First-principles data

wurtzite GaN (P63mc), Mg on Ga's site next to a vacancy of N, charge +1, spin 1/2, about Cs symmetry, nucleus: Ga with 3 N at 1.89 Å, 3.55 Å from the atom with the most spin; r²SCAN on HSE06 geometries (remark: this charge is never the stable one); ⁶⁹Ga quadrupolar coupling constant C<sub>Q</sub>: 86.3 MHz; spin density integrated over the atom's Voronoi cell: 0.130 electrons
β-gallium(III) oxide, nearest-neighbor V<sub>Ga</sub>–Ge<sub>Ga</sub> pair, charge 0, spin 1, on the Ga site with 4 O at a mean 1.84 Å and the Ga site with 4 O at a mean 1.84 Å, about C2h symmetry, nucleus: Ga with 4 O at 1.83 to 1.88 Å, 3.25 Å from the atom with the most spin, mean of 4 alike; r²SCAN on HSE06 geometries; ⁶⁹Ga quadrupolar coupling constant C<sub>Q</sub>: 14.5 MHz; spin density integrated over the atom's Voronoi cell: -0.001 electrons
monoclinic IGZO (#10), point defect Co<sub>Ga</sub>, Ga and Zn ordered in rows, charge +1, spin 3/2, about Cs symmetry, nucleus: Ga with 5 O at 1.86 to 2.14 Å, 3.32 Å from the atom with the most spin, mean of 2 alike; HSE (remark: the ground state is unsure; the sign means little, as η is near 1); ⁶⁹Ga quadrupolar coupling constant C<sub>Q</sub>: -10.3 MHz; asymmetry of the EFG tensor: 0.95